| Crystal | Space group | Theory | Remark | Mixing enthalpy with respect to Pnma As2S3 and Pnma Bi2S3 [meV/atom] |
|---|---|---|---|---|
| BiAs3S6 | Pmc21 | HSE06+D3(BJ) | doubtful: it includes the strain energy of another functional's geometry | 22.19 |
| AsBiS3 | Pmn21, #31 | vdW-DF2 | doubtful: the cell and its end members may not have kept one structure | 33.71 |
| AsBi7S12 | Pm, #6 | vdW-DF-cx | doubtful: it includes the strain energy of another functional's geometry | 11.09 |